With DD-RSH-CAM, we obtain for a Na_In center in zincblende InSb [F-43m, no. 216] (remark: this charge state isn't settled) a Na–Sb nearest-neighbour bond length for charge 0 of 2.92 Å, an off-center distance of the Na dopant, charge state 0 of 1.31 Å, a Na–Sb nearest-neighbour bond length for charge -2 of 2.99 Å and an off-center distance of the Na dopant, charge state -2 of 2.46 Å.